Calculated properties

We ran PBEsol on Ge1 Pd4 (space group Cmmm, orthorhombic) and found that its K_0 is 176 GPa.
When Ag3 Ba1 Si1 (space group I4mm, tetragonal) is calculated with PBEsol, the D(E) averaged from about 0.2 eV below to about 0.2 eV above E_F is 0.382 states/eV per atom, the Voigt–Reuss–Hill shear modulus is 21.05 GPa, the VRH-averaged elastic modulus E is 57.26 GPa, the elastic tensor component C11 is 124.6 GPa, the elastic tensor component C12 is 24.24 GPa and the elastic tensor component C13 is 55.89 GPa.
When Au1 Nb2 V1 (space group Ama2, orthorhombic) is calculated with SevenNet-0 (machine-learned potential), the formation enthalpy is -0.02 eV atom⁻¹.
When Ba1 Mg3 O5 Sr1 (space group Imm2, orthorhombic) is calculated with HSE06, the calculated energy gap is 3.11 eV.
We ran r2SCAN on Al1 As2 B4 Sb3 (space group Imm2, orthorhombic) (+2.25% [001] uniaxial strain) and found that its V/N is 18.3 Å^3/atom.
We ran PBEsol on RbAcS2 (space group P63/mmc) and found that its calculated energy gap is 2.73 eV.
We ran HSE06 on Au1 Ba1 In3 (space group I4mm, tetragonal) ((110)-plane biaxial strain: +2%) (remark: without LO-TO splitting) and found that its maximum zone-center phonon frequency (no LO-TO splitting) is 136 cm⁻¹.
We ran PBEsol on Ba2 Bi1 Li2 Sb1 (space group P-6m2, hexagonal) (remark: doubtful) and found that its relative permittivity ε_r (electronic contribution, averaged over directions) is 11.74 and its isotropically averaged refractive index n(λ → ∞) is 3.426.